Calculated properties

According to PBEsol on rescaled r²SCAN geometries, cleavage fracture on a (111) plane decorated with Bi_Cu substitutional defects in Cu in Fm-3m (4.52 Bi per nm² or 1 per 4 primitive cells of the plane, neutral cell, cut between atomic planes 2.06 Å apart) (remark: not checked against measurements; the guests by themselves already part the crystal) has an ideal work of separation to form two relaxed surfaces of 1.041 J/m2.